DFT results

compound, functional, atomic volume [A^3/atom]
half-Heusler PtMgSb, r2SCAN, 20.7